Computed values

crystal  symmetry  theory  formation energy [eV per atom]
monoclinic CaPb<sub>2</sub>IrO<sub>6</sub>  #14  r²SCAN  -1.52
tetragonal CuGaCl<sub>4</sub>  #112  r²SCAN  -1.11